Simulation summary

Compound  Space group  Case  lab value  Theory  Result
BiZrTe2  P2_1/m  -  -  r²SCAN+rVV10  density 6.68 g/cm³; energy above competing phases 118 meV/atom; cohesive energy 4.06 eV/atom; states at Fermi level 0.38 per eV per atom
Ni9Pt  P2/m  -  -  r2SCAN  density 10.79 g/cm³; energy above competing phases 49 meV/atom; cohesive energy 4.74 eV/atom; states at Fermi level 1.18 per eV per atom
LiCl  F-43m  -  LiCl (Fm-3m): density 2.068 g/cm³ (single crystal, 295 K); LiCl (NaCl structure, Fm-3m): cohesive energy 3.56 eV per atom  r²SCAN+rVV10  density 1.75 g/cm³; cohesive energy 3.57 eV/atom
LiY2CuSe4  Pmn2_1  -  -  r2SCAN  density 4.86 g/cm³; energy above competing phases 32 meV/atom; cohesive energy 4.64 eV/atom
Na2RuNbO6  Imma  -  -  r2SCAN  density 4.14 g/cm³; energy above competing phases 108 meV/atom; cohesive energy 5.16 eV/atom
KSc3S5  P2_1/m  -  -  r²SCAN+rVV10  density 2.73 g/cm³; cohesive energy 5.36 eV/atom
Ba2CeO4  Pbam  -  -  r2SCAN  density 6.12 g/cm³; energy above competing phases -11 meV/atom; cohesive energy 6.02 eV/atom
Ti6Pd7Al16  I4mm  -  -  r2SCAN  density 5.35 g/cm³; energy above competing phases 31 meV/atom; cohesive energy 4.60 eV/atom; states at Fermi level 0.26 per eV per atom
Cd3SeS2  Immm  -  -  r2SCAN  density 6.28 g/cm³; energy above competing phases 95 meV/atom; cohesive energy 2.64 eV/atom
Cu4Zr3S8  P4_332  no spin  -  r²SCAN+rVV10  density 4.44 g/cm³; cohesive energy 5.11 eV/atom; states at Fermi level 0.044 per eV per atom
ordered Ba0.25Ca1.75N  P2_1/m  -  -  r²SCAN+rVV10  density 2.74 g/cm³; energy above competing phases 45 meV/atom; cohesive energy 3.92 eV/atom; states at Fermi level 0.08 per eV per atom
CsAc3SbAsTe2  P2/m  -  -  r²SCAN+rVV10  density 6.50 g/cm³; energy above competing phases 26 meV/atom; cohesive energy 4.58 eV/atom
Cu57S8  P4mm  -  -  r²SCAN+rVV10  density 7.80 g/cm³; energy above competing phases 44 meV/atom; cohesive energy 4.03 eV/atom; states at Fermi level 0.42 per eV per atom
MnPd2Zn  I4/mmm  -  -  r2SCAN  density 9.64 g/cm³; energy above competing phases 4 meV/atom; cohesive energy 3.79 eV/atom; states at Fermi level 0.15 per eV per atom
Ca3O  P-3m1  no spin  -  r2SCAN  density 2.17 g/cm³; cohesive energy 3.74 eV/atom; states at Fermi level 0.609 per eV per atom
Ti2CN  R-3m  -  -  r2SCAN  density 5.16 g/cm³; energy above competing phases 8 meV/atom; cohesive energy 6.93 eV/atom; states at Fermi level 0.33 per eV per atom
Ca2NiAu  P-1  -  -  r2SCAN  density 5.90 g/cm³; energy above competing phases 76 meV/atom; cohesive energy 3.50 eV/atom; states at Fermi level 0.43 per eV per atom
Rh4InSn3  R3  -  -  r2SCAN  density 10.71 g/cm³; energy above competing phases 42 meV/atom; cohesive energy 4.70 eV/atom; states at Fermi level 0.67 per eV per atom
Ta10B10Sb  Cmmm  -  -  r²SCAN+rVV10  density 13.68 g/cm³; energy above competing phases 120 meV/atom; cohesive energy 7.84 eV/atom; states at Fermi level 0.28 per eV per atom
Zr4Tc7Ge6  Im-3m  -  -  r2SCAN  density 8.93 g/cm³; energy above competing phases 114 meV/atom; cohesive energy 5.77 eV/atom; states at Fermi level 0.81 per eV per atom
PdPbBi  P2_13  -  -  r2SCAN  density 11.13 g/cm³; energy above competing phases 66 meV/atom; cohesive energy 3.21 eV/atom; states at Fermi level 0.57 per eV per atom
La7YBi7IO32  P1  -  -  r2SCAN  density 7.46 g/cm³; energy above competing phases 44 meV/atom; cohesive energy 5.02 eV/atom
LiAlC  P4/nmm  -  -  r2SCAN  density 2.24 g/cm³; energy above competing phases 141 meV/atom; cohesive energy 4.35 eV/atom
MnSiO3  C2/c  -  MnSiO3 (rhodonite, triclinic, P-1): density 3.72 g/cm³  r²SCAN+U  density 3.75 g/cm³; energy above competing phases 5 meV/atom